- Nb6Ta2Ti [C2/m, #12], neutral vacant titanium site (VTi), 36-atom cell, from the pure elements: hybrid DFT (HSE06) (remark: doubtful: it includes the strain energy of another functional's geometry) energy of formation 3.09 eV
- CaPb2Te3 [P-3m1, #164], neutral interstitial helium (He_i), 24-atom cell, from the pure elements: WC (remark: doubtful: it includes the strain energy of another functional's geometry) energy of formation 0.73 eV
- C3Si2Ti [Cm, #8], neutral vacant silicon site (VSi) (site 2 of 4), 48-atom cell, from the pure elements: DFT (r2SCAN) energy of formation 5.57 eV
- Ti6CoS2 [P31m], neutral Ti vacancy (12-fold site), 27-atom cell, from the pure elements: r²SCAN+rVV10 energy of formation 2.22 eV
- HKRb2Te [P4/mmm, #123], neutral vacant hydrogen site (VH), 40-atom cell, from the pure elements: DFT (r2SCAN) energy of formation 1.22 eV
- ordered In0.75Al0.25N [Amm2, #38], neutral vacant nitrogen site (VN) (next to 2 Al and 2 In), 32-atom cell, from the pure elements: DFT-PBEsol energy of formation 2.44 eV
- Mg4Pb4S7Se [C2/m, #12], neutral vacant sulfur site (VS) (site 4 of 4), 32-atom cell, from the pure elements: PET-OMat-S (machine-learned potential) energy of formation 2.35 eV
- As4Ga8PSb3 [Cm, #8], neutral vacant antimony site (VSb) (site 3 of 3), 32-atom cell, from the pure elements: PBEsol+D3(BJ) (remark: doubtful: it includes the strain energy of another functional's geometry) energy of formation 2.76 eV
- AuIn4Pd15 [P4/mmm, #123], neutral vacant indium site (VIn) (site 1 of 2), 40-atom cell, from the pure elements: DFT (r2SCAN) energy of formation 3.43 eV
- Hf4SSeTe6 [Pm, #6], neutral vacant hafnium site (VHf) (site 4 of 4), 24-atom cell, from the pure elements: r²SCAN+D3(BJ) energy of formation 3.90 eV
- ordered Hf0.5Ti0.5Zn [P4/mmm, #123], neutral antisite titanium on the hafnium sublattice (TiHf), 32-atom cell, from the pure elements: hybrid DFT (HSE06) (remark: doubtful: it includes the strain energy of another functional's geometry) energy of formation 0.06 eV
- Ga6In2N7Sb [Pm, #6], neutral interstitial lithium (Li_i), 32-atom cell, from the pure elements: DFT-PBEsol energy of formation -0.47 eV
- NaPPdS4 [Fmmm, #69], neutral vacant sulfur site (VS), 28-atom cell, from the pure elements: DFT-PBEsol energy of formation 1.65 eV
- CuF5Rb2 [P4/mmm, #123], neutral vacant copper site (VCu), 32-atom cell, from the pure elements: SevenNet-0+D3(BJ) (machine-learned potential) energy of formation 6.12 eV
- Co4Hf3Si4 [Immm, #71], neutral antisite cobalt on the silicon sublattice (CoSi) (6-fold site), 33-atom cell, from the pure elements: DFT (r2SCAN) energy of formation 3.07 eV
- Ti2Ni [I4/mcm], neutral N interstitial, 24-atom cell, Ni-rich: PET-OMat-S (machine-learned potential) (remark: doubtful: a label or description may not fit the structure that was computed) energy of formation -2.12 eV
- Ga4Pd4Y3 [C2/m, #12], neutral antisite gallium on the palladium sublattice (GaPd) (9-fold site), 33-atom cell, from the pure elements: BEEF-vdW (remark: doubtful: it includes the strain energy of another functional's geometry) energy of formation 0.56 eV
- SrLa5In6 [Immm], neutral Sr-on-La antisite (site 2 of 3), 24-atom cell, from the pure elements: hybrid DFT (HSE06) (remark: doubtful: it includes the strain energy of another functional's geometry) energy of formation 0.48 eV
- Rb2ThAg2Se4 [C2/m], neutral Se-on-Ag antisite, 27-atom cell, from the pure elements: PET-OMat-S+D3(BJ) (machine-learned potential) energy of formation 0.97 eV
- Mo7Pt3W2 [Pm, #6], neutral antisite platinum on the molybdenum sublattice (PtMo) (site 1 of 4), 24-atom cell, from the pure elements: hybrid DFT (HSE06) (remark: doubtful: it includes the strain energy of another functional's geometry) energy of formation -0.99 eV
- Pb5SnSe6 [P-3m1], neutral Se vacancy (site 2 of 3), 36-atom cell, from the pure elements: DFT (r2SCAN) energy of formation 2.49 eV
- CdZn2Se3, neutral Cd vacancy in a sheet, 36-atom cell, from the pure elements: r²SCAN+SOC (remark: doubtful: it includes the strain energy of another functional's geometry) energy of formation 2.60 eV
- MgSc5Se6 [C2/m, #12], neutral interstitial selenium (Se_i), 36-atom cell, from the pure elements: DFT (r2SCAN) energy of formation 2.13 eV
- Ga2Ni5Sb [I4/mmm, #139], neutral vacant antimony site (VSb), 32-atom cell, from the pure elements: hybrid DFT (HSE06) (remark: doubtful: it includes the strain energy of another functional's geometry) energy of formation 3.17 eV
- Pd6Pt2V [Fmmm, #69], neutral antisite vanadium on the palladium sublattice (next to 8 Pd, 3 Pt and 1 V), 27-atom cell, from the pure elements: DFT (r2SCAN) energy of formation -0.87 eV
- Tl2PdClBr3 [Amm2], neutral Tl vacancy, 28-atom cell, from the pure elements: DFT (r2SCAN) energy of formation 2.47 eV
- Cu2HgSnS2Se2 [C2], neutral Sn-on-Hg antisite, 32-atom cell, from the pure elements: r²SCAN+D3(BJ)+SOC (remark: doubtful: it includes the strain energy of another functional's geometry) energy of formation 0.57 eV
- GeS2Se2Sn [P3m1, #156], neutral antisite selenium on the sulfur sublattice (SeS) (next to 3 Ge), 24-atom cell, from the pure elements: PBEsol+D3(BJ) (remark: doubtful: it includes the strain energy of another functional's geometry) energy of formation 0.18 eV
- AlHfPt5 [P4/mmm, #123], neutral antisite platinum on the hafnium sublattice (PtHf), 28-atom cell, from the pure elements: r²SCAN+SOC (remark: doubtful: it includes the strain energy of another functional's geometry) energy of formation 5.36 eV
- FeSiTi [Pnma, #62], neutral vacant silicon site (VSi), 24-atom cell, from the pure elements: DFT (r2SCAN) energy of formation 4.73 eV
- Sr3La4O9 [R3], neutral O vacancy (site 2 of 3), 32-atom cell, from the pure elements: MACE-MPA-0 (machine-learned potential) energy of formation 5.49 eV
- CdHg6Te7 [Cm, #8], neutral vacant mercury site (VHg) (site 6 of 6), 42-atom cell, from the pure elements: DFT-PBEsol energy of formation 1.45 eV